{"formula": "D03 triiron aluminide", "case": "Ga(Fe) (next to 8 Fe), x_Ga = 16.7%", "xc": "PBEsol+DMFT", "highest long-lived on-site d-electron moment in the paramagnetic (PM) phase [μ_B]": 2.263, "instantaneous d-shell moment (maximum over sites) [μ_B]": 2.573}
{"formula": "Ta3WMn2", "case": "(101) film, about 12 Å thick ({310} on the underlying cubic axes)", "xc": "PBEsol+DMFT", "highest long-lived on-site d-electron moment in the paramagnetic (PM) phase [μ_B]": 3.243, "instantaneous d-shell moment (maximum over sites) [μ_B]": 3.476}